antipolar orthorhombic (Pbca) HfO2 with La on 6.25% of the cation sites, Sc on 6.25% of the cation sites and compensating vacancies on 3.12% of the O sites, stress-free, one quasi-random Hf28La2Sc2O62 cell | r2SCAN+rVV10 | effective coordination of La atoms: 6.2 | mean bond distance of La to its bonded neighbours: 2.395 Å | effective coordination of Hf atoms: 6.6 | mean bond distance of Hf to its bonded neighbours: 2.126 Å | effective coordination of Sc atoms: 6.8 | mean bond distance of Sc to its bonded neighbours: 2.161 Å
H-terminated Si(111) (one H per surface Si) after addition of 3.5 HCl per nm², recoil ejection of SiCl3 from the surface, kick along the outward normal to the group SiCl3 as a whole, which has 1 Si-Si bond to the surface and whose Si lies 1.10 Å below the highest atom, 1.15 nm² cell at 0 K | r2SCAN molecular dynamics (remark: not checked against measurements) | estimated residual outward kinetic energy of SiCl3 after escape, for a recoil energy of 3.779 eV: 0.00 eV | estimated residual outward kinetic energy of SiCl3 after escape, for a recoil energy of 3.987 eV: 0.13 eV | estimated residual outward kinetic energy of SiCl3 after escape, for a recoil energy of 4.206 eV: 0.30 eV
InGaZnO4 in the amorphous state, O atom (of a hydroxyl; neighbours Ga at 1.87 Å (which has 5 O), In at 2.10 Å (6 O); H at 0.995 Å; 1.0 Å from the defect) at interstitial H (charge +1; as a hydroxyl; nearest metals Ga at 2.3 Å, In at 2.6 Å, Ga at 2.6 Å, Zn at 2.7 Å and Ga at 2.9 Å) | r2SCAN ΔSCF (remark: a learned potential made the glass; without the cell's charged background, about 0.2 eV higher per unit of positive charge) | O 1s XPS binding energy shift vs. the mean over O atoms in the defect-free film: 1.51 eV
dehydrated amorphous SiO2 with strained, exposed Si sites and 1.4 free OH/nm², N atom (bonded to 2 C and Hf) of intact adsorbed HfCp(NMe2)3, coverage 0.69 per nm² | PBEsol ΔSCF on r2SCAN+rVV10 geometries (remark: not checked against measurements; one small patch, and a learned potential made the glass; the surface is metastable, as it has a lower form; partly dissociated, with a bond stretched by over 18%) | XPS N 1s chemical shift referenced to N bonded to 2 C and one Hf in gaseous tris(dimethylamido)cyclopentadienylhafnium: 1.55 eV